Simulation summary

| Formula | Space group | Case | Theory | Remark | Result |
|---|---|---|---|---|---|
| the gas-phase dissociative electron attachment e⁻ + SiClI → SiI⁻ + Cl | - | - | r2SCAN-D4//ωB97X-D3(BJ) | not checked against measurements | reaction threshold energy from thermochemistry at 0 K 2.65 eV |
| amorphous MoO3 with 4.1 OH per nm² (a model of molybdenum's native oxide) | - | reaction OH* + Hacac → acac* + H2O (Hacac = acetylacetone (enol)), 1.46 nm² cell, gas at 10 Pa | transition-state theory on r2SCAN+rVV10 | this method missed its lab check on sticking probabilities; one patch of a glass that a learned potential made | decadic logarithm of the reaction probability per incident molecule at 250 °C -1.0 |
| vapor-phase conversion of Hf(CH3O)4 and AlH3 into HfH(CH3O)3 and AlH2(CH3O) by exchange of ligands | - | - | ωB97X-D3(BJ) | - | S(TS) − ΣS(isolated starting reactants) at 298 K and 1 bar for step 2 of 2 on the singlet path -150.3 J/(mol K); zero-point correction to the barrier measured from the separated reactants for step 2 of 2 on the singlet pathway 17.1 kJ mol⁻¹ |
| bulk HfF4 | C2/c | etch reaction HfF4(s) + 2 NH3(g) → HfF4(NH3)2(g) | r2SCAN+rVV10 | - | overall reaction energy per atom removed 0.68 eV |
| the reaction SiH2* → SiH* + H* on Si-terminated C54-TiSi2(111) | - | - | optB88-vdW//rev-vdW-DF2 | not checked against measurements | reaction energy E_rxn, non-interacting separate adsorbates 0.00 eV |
| 6-atom Au cluster on the Mo(110) surface | - | lowest form found, unreacted with the surface | PBEsol | the same calculation in r2SCAN+rVV10 missed its lab check | island binding energy per atom with respect to well-separated adatoms (> 0 if bound) 0.13 eV; adatom detachment energy (one atom, final state an isolated adatom) 0.23 eV; energy per atom relative to the bulk metal -0.47 eV; Eb = (E_slab + n E_atom − E_cluster/slab)/n 4.21 eV; fragmentation energy into adsorbed clusters of 3 and 3 atoms 0.32 eV |
| (21-32) twin grain boundary in hcp hafnium | - | - | PBEsol + Landauer transport | the same calculation in r2SCAN missed its lab check; the boundary changed form in its last relaxation | specific resistance 2.49 fΩ m²; mean electron reflectance 57.0 %; Landauer conductance per unit cross-sectional area 0.2285 ×10¹⁵ S/m² |
| Al3Sc | Pm-3m | Cr on Al's site | RPBE | not checked against measurements | defect formation energy relative to the lowest-energy Cr site at the Al-rich limit where a native defect becomes spontaneous 1.19 eV; defect formation energy relative to the lowest-energy Cr site at the Sc-rich limit where a native defect becomes spontaneous 0.00 eV; E_f − E_f,min for Cr sites at mid-range chemical potentials 0.00 eV |
| SiH2(OCH2CF3) + H⁻ channel of DEA to gaseous SiH3(OCH2CF3) | - | - | r2SCAN-D4//ωB97X-D3(BJ) | not checked against measurements | reaction threshold energy from thermochemistry at 0 K 3.05 eV |
| CoI2 + I⁻ channel of DEA to gaseous CoI3 | - | - | ωB97M-V//ωB97X-D3(BJ) | not checked against measurements; unsure, as CCSD(T) disagrees | reaction threshold energy from thermochemistry at 0 K -2.42 eV |
| amorphous In-Zn mixed oxide with a molar In-to-Zn ratio of 1:3 | - | O atom (bonded to 4 Zn; 3.01 Å from the defect) at interstitial H (charge +1; as a hydroxyl; nearest metals Zn at 2.5 Å, Zn at 2.5 Å, Zn at 2.6 Å, Zn at 2.6 Å and Zn at 2.6 Å) | LAK on r2SCAN geometries | such values missed their lab check; a learned potential made the glass; includes a lasting rearrangement of the glass | oxygen-17 quadrupolar coupling C_Q -3.10 MHz |
| the reaction SiBrN(CH3)2* → SiN(CH3)2* + Br* on Si-terminated TaSi2(10-12) | - | - | optB88-vdW//rev-vdW-DF2 | the same calculation in rev-vdW-DF2 missed its lab check | Ea from the adsorbed reactant 0.58 eV |